Computed values

rev-vdW-DF2 run on rhombohedral LiAuWCl6 (space group R3, No. 146) finished: density ρ = 4.933 g/cm3, mean nearest-neighbour distance = 2.397 Å, unit-cell edge length a = 6.399 Å, c = 17.10 Å, W-site bond length averaged over the 6 nearest neighbours = 2.370 Å